Computed values

## MgO (magnesium oxide) (Fm-3m), Pt$_\text{Mg}$ center, charge +1, spin 1/2, about D4h symmetry, nucleus: Mg with 6 O at 2.07 to 2.15 Å, 3.01 Å from the atom with the most spin, mean of 8 alike
PBEsol on HSE06 geometries results
remark: the isotropic part lacks core polarization
isotropic part of the ²⁵Mg hyperfine tensor: 0.64 MHz
axial component b of the ²⁵Mg hyperfine tensor (A$_{∥}$ = A$_{iso}$ + 2b): -0.12 MHz